DFT results

r²SCAN+rVV10 run on anatase TiO2(001) with 4.7 terminal OH nm⁻², after Cl substitution of 1.6 OH nm⁻², 1.28 nm² cell (remark: from a provisional projection) finished: mean ICOHP per Cl-Ti bond, added Cl with 1 Ti neighbors = -4.04 eV, average Cl–Ti ICOBI of added Cl atoms coordinated to 1 Ti = 0.78